[TM] ordered W0.5Mo0.5Pt in Pmm2: E_form = -0.3 eV per atom
[PBEsol] ordered Cd0.8Hg0.2Te in Imm2: E_form = -0.3 eV per atom
[RPA@PBEsol] Heusler GaIr2Mn (remark: doubtful: it includes the strain energy of another functional's geometry): E_form = -0.4 eV per atom
[PET-OMat-S (machine-learned potential)] BaScSe2 in R-3m: E_form = -1.7 eV per atom
[HSE06] Au3BMg in Amm2: E_form = 0.1 eV per atom
[LDA] Al3GaGeAs2Se in Cm (remark: doubtful: it includes the strain energy of another functional's geometry): E_form = -0.4 eV per atom
[vdW-DF-cx] InN2Y in I4_1/amd (remark: doubtful: it includes the strain energy of another functional's geometry): E_form = -1.1 eV per atom
[PBEsol] Ca2AuCu in P4/mmm: E_form = -0.4 eV per atom
[r2SCAN] InAl3O6 in Cm: E_form = -2.9 eV per atom
[HSE06] Si5GeSn4 in R3m: E_form = 0.1 eV per atom
[PBEsol] ordered MnCo2In1.5Ga1.5 in I4/mmm: E_form = 0.0 eV per atom
[LDA] Al4MgPd5 in P4/mmm: E_form = -0.9 eV per atom